Simulation summary

perovskite MnO3Ti | r2SCAN+U | largest atomic moment: 4.18 μB | magnetisation: 0.00 T | lead of parallel spins over the best other order: -19 meV per magnetic atom; vs measured: MnO3Ti (R-3): ordered moment 4.6 μB (for Mn, neutron diffraction)
S4ScTi3 (P-6m2, #187) | r²SCAN (remark: the magnetic order is undecided) | largest atomic moment: 0.37 μB | magnetisation: 0.09 T | size of the spin polarisation at Fermi level: 50 % | lead of parallel spins over the best other order: 0.0 meV per magnetic atom
Cu2LaO4 (Ima2, #46) | r2SCAN+U | largest atomic moment: 0.64 μB | magnetisation: 0.00 T | lead of parallel spins over the best other order: -13.6 meV per magnetic atom
Nb2O12Sr4TiW (I4/mmm, #139) | r²SCAN | largest atomic moment: 0.51 μB | magnetisation: 0.00 T | size of the spin polarisation at Fermi level: 0.00 % | lead of parallel spins over the best other order: -7 meV per magnetic atom
BeCoZr (P63/mmc, #194) | r2SCAN+rVV10 | largest atomic moment: 0.69 μB | magnetisation: 0.00 T | size of the spin polarisation at Fermi level: 0.00 % | lead of parallel spins over the best other order: -10 meV per magnetic atom
FeMnO3 (P21, #4) | r2SCAN+U | largest atomic moment: 3.88 μB | magnetisation: 0.33 T | lead of parallel spins over the best other order: -127 meV per magnetic atom
NiO6V2 (C2/m, #12) | r2SCAN+U (remark: the magnetic order is undecided) | largest atomic moment: 1.69 μB | magnetisation: 0.00 T | lead of parallel spins over the best other order: 0.0 meV per magnetic atom
Fe7O12Ta (Cc, #9) | r²SCAN | largest atomic moment: 3.73 μB | magnetisation: 0.00 T | lead of parallel spins over the best other order: -188 meV per magnetic atom